At the r2SCAN meta-GGA level, ordered Ba3Sn0.5Ge1.5Pb (space group #5) shows an avg. distance from Sn to its 2 NNs of 2.826 Å and an avg. distance from Pb to its 2 NNs of 2.914 Å. At the r2SCAN+D3(BJ) level, ordered Sn0.75Si0.25STe (space group #1) shows an avg. distance from Sn to its 2 NNs of 2.442 Å.